{"compound": "BaGeF6", "space_group": "Fm-3m", "method": "DFT-LDA", "bulk modulus [GPa]": 59}
{"compound": "Ca2CuO2Br", "space_group": "R-3m", "method": "DFT (PBEsol)", "bulk modulus [GPa]": 63}
{"compound": "ordered AlTlTe0.5Se1.5", "space_group": "P3m1", "method": "DFT (PBEsol)", "bulk modulus [GPa]": 49}
{"compound": "FePd3Al4", "space_group": "P4/mmm", "method": "DFT (PBEsol)", "bulk modulus [GPa]": 176}
{"compound": "Nb2Co3Cu", "space_group": "R-3m", "method": "DFT (PBEsol)", "bulk modulus [GPa]": 242}
{"compound": "CdInPSe", "space_group": "R3m", "method": "PET-OMAD-S (machine-learned potential)", "bulk modulus [GPa]": 57}
{"compound": "CuGa4AlTe8", "space_group": "P-42m", "method": "PET-OMat-S (machine-learned potential)", "bulk modulus [GPa]": 29}
{"compound": "SrCa2SSe2", "space_group": "Immm", "method": "HSE06 hybrid DFT", "bulk modulus [GPa]": 51}